Simulation summary

Within vdW-DF3-opt2, AlCu₆Ge (space group P4/mmm) is found to have a density of electronic states g(E) within roughly 0.4 eV on either side of the Fermi level of 0.304 states/eV per atom.
A B dopant on a C site (next to 6 Hf) in C₂Hf₂NZr (space group P3m1) (25% B-doped) was studied in DFT-PBEsol, where its density of electronic states g(E) within roughly 0.4 eV on either side of the Fermi level equals 0.240 states/eV per atom.